First-principles data

Cu2ZnGeS3Te in Cm, +4.5% shear strain between [001] and [010]
functional: r²SCAN
remark: without LO-TO splitting
ω_max(Γ): 352 1/cm

MoMg3P4 in Pmn2_1, #31
functional: HSE06
theoretical electronic band gap: 1.23 eV

YLuO3 in P2/m, #10
functional: r²SCAN+D3(BJ)
ε∞ (isotropic average): 4.170
directionally averaged long-wavelength refractive index: 2.042

ZnInAs2 in P2/m, #10
functional: HSE06
formation energy per atom: 0.05 eV atom⁻¹

beta-dialuminium titanium pentaoxide
functional: r²SCAN
first-shell Ti bond distance (max.): 2.142 Å

MgCdHgZnTe4 in Pm
functional: LDA
remark: doubtful: it includes the strain energy of another functional's geometry
MgCd2ZnTe4–MgHg2ZnTe4 mixing energy (Pmm2 endmembers as reference): 0.348 meV/atom

SrLaFe in Cmcm
functional: PBEsol+SOC
total magnetic moment per atom: 0.29 μ_B/atom

Ag3Cu in Pm-3m
functional: HSE06
remark: without LO-TO splitting
ω_max(Γ): 171 1/cm